First-principles data

At the DFT (PBEsol) level, Ge substituting for Ga in Zr6CuGa2 in P31m (1 in 12) shows a density of electronic states g(E) within roughly 0.4 eV on either side of the Fermi level of 1.124 states/eV per atom.
At the r²SCAN+rVV10 level, Ni2AuIn in #123 (remark: doubtful: the average over energy may be far from the value at the Fermi level itself, and can even change the other way) shows a density of electronic states g(E) within roughly 0.4 eV on either side of the Fermi level of 0.542 states/eV per atom.
According to r2SCAN meta-GGA, Si substituting for Bi (next to 8 Bi and 4 Ca) in CaLaBi6 in #123 (substitution level 1/24) has a density of electronic states g(E) within roughly 0.4 eV on either side of the Fermi level of 0.549 states/eV per atom.
According to rMS-RPBEl, a neutral Sn-on-Mg antisite (site 3 of 5) in Mg12InSn3 in P4/mmm (32-atom cell) has a density of electronic states g(E) within roughly 0.4 eV on either side of the Fermi level of 0.362 states/eV per atom.
According to DFT-LDA, Nb substituting for Hf (14-fold site) in Hf6CoP2 in #157 (substitution level 1/18) has a density of electronic states g(E) within roughly 0.4 eV on either side of the Fermi level of 0.729 states/eV per atom.
According to r2SCAN meta-GGA, a neutral vacant Sc site in ScCu2Si2 in #139 (calculated in a cell of 25 atoms) has a density of electronic states g(E) within roughly 0.4 eV on either side of the Fermi level of 0.269 states/eV per atom.
According to HSE06 hybrid DFT, La8Ni6CO15 in #12 has a density of electronic states g(E) within roughly 0.4 eV on either side of the Fermi level of 0.043 states/eV per atom, a spin polarization around the Fermi energy of 87.83 % and a largest atomic spin magnetic moment of 0.997 Bohr magnetons.
At the HSE06 hybrid DFT level, a substitutional In impurity in fcc Ag (substitution level 1/27) (remark: doubtful) shows a density of electronic states g(E) within roughly 0.4 eV on either side of the Fermi level of 0.290 states/eV per atom.